compound, case, method, remark, oxygen-17 quadrupolar coupling C_Q [MHz], asymmetry ηQ of the quadrupole coupling tensor
amorphous oxide of In and Ga in the atomic ratio 1:5, "O atom (bonded to 3 Ga at 1.83 to 2.12 Å), non-defective cell, melt-quench realization 3", r2SCAN, such values missed their lab check; a learned potential made the glass, 4.69, 0.26